Calculations on Sn(NMe2)4 adsorbed on dried amorphous SiO2, with strained, exposed Si and 1.4 free OH per nm² (adsorbed without dissociation, 0.69/nm²) with r2SCAN+rVV10 (remark: one small patch, and a learned potential made the glass; the surface is metastable, as it has a lower form) yield a shortest bond from adsorbate Sn to surface O of 2.05 angstrom, a shortest bond from adsorbate N to surface Si of 1.84 angstrom, a largest change in Sn–N bond distance upon adsorption of 0.305 angstrom, a largest change in C–N bond distance upon adsorption of 0.035 angstrom and a largest change in C–H bond distance upon adsorption of -0.018 angstrom.
With r2SCAN+rVV10, we obtain for SnCl₂ on hydroxylated α-Al₂O₃(0001) with 15.3 bridging OH per nm² (adsorbed without dissociation, 0.73/nm²) a shortest bond from adsorbate Sn to surface O of 2.24 angstrom, an O-H(surf)···Cl hydrogen bond length (shortest, H···Cl) of 2.09 angstrom and a largest change in Sn–Cl bond distance upon adsorption of 0.239 angstrom.
Calculations on SnCl₄ adsorbate on a hydroxylated TiO₂(001) anatase surface with a terminal OH coverage of 4.7 per nm² (adsorbed without dissociation, 0.78/nm²) with r2SCAN+rVV10 (remark: the real surface's reconstruction is left out) yield a shortest bond from adsorbate Sn to surface O of 2.22 angstrom, an O-H(surf)···Cl hydrogen bond length (shortest, H···Cl) of 2.24 angstrom and a largest change in Sn–Cl bond distance upon adsorption of 0.055 angstrom.